First-principles data

- rhombohedral Mg$_{3}$TlNiO$_{6}$ (R$\bar{3}$c, #167): PBE+U atomic volume 11.3 A^3/atom
- tetragonal SnGe$_{2}$Te$_{3}$ (P4/mmm, #123), pressurized to 6 GPa: PBEsol atomic volume 25.2 A^3/atom
- cubic Mg$_{3}$Y$_{2}$Sb$_{4}$ (P$\bar{4}$3m, #215): PBE m$_{e}$* 0.43 m₀
- TiPS3 (R-3), +2% biaxial strain in the (0001) plane: PBE+D3(BJ) electronic DOS in a window of about ±0.2 eV centered on the Fermi energy 0.467 states/eV per atom, spin polarization near E$_{F}$ 4.12 %, maximum local spin moment 0.486 μB, total energy per atom referenced to zero strain 6.242 meV per atom, average in-plane stress (σ$_{xx}$ + σ$_{yy}$)/2 (tensile > 0) 2.820 GPa
- VPt3Se8 (P-3m1): PBE electronic DOS in a window of about ±0.4 eV centered on the Fermi energy 0.380 states/eV per atom, spin polarization near E$_{F}$ 43.55 %, maximum local spin moment 2.066 μB
- LaZrBr$_{2}$, two-dimensional crystal, in-plane ε$_{xx}$ = ε$_{yy}$ = +3.6%: r²SCAN (remark: doubtful) work function φ 4.36 eV
- orthorhombic Zr$_{3}$Si$_{5}$Ge$_{8}$ (Pmm2, #25): r²SCAN (remark: doubtful: it includes the strain energy of another functional's geometry) E$_{form}$ 0.21 eV/atom
- rhombohedral KYS$_{2}$ (R$\bar{3}$m, #166): PBE total (electronic + ionic) dielectric constant 12.4
- MoSi2-type OsAl$_{2}$: PBE wavenumber of the lowest-lying optical phonon at the Brillouin zone centre (negative if imaginary) 242.6 cm^-1
- rhombohedral Sn$_{2}$PbSi (R3m, #160): RPBE wavenumber of the lowest-lying optical phonon at the Brillouin zone centre (negative if imaginary) 36.25 cm^-1
- LiBiSCl2 (Cmcm): HSE06 calculated E$_{g}$ 3.17 eV
- cubic ZrNbF$_{6}$ (Fm$\bar{3}$m, #225): PBE+U electronic DOS in a window of about ±0.2 eV centered on the Fermi energy 1.079 states/eV per atom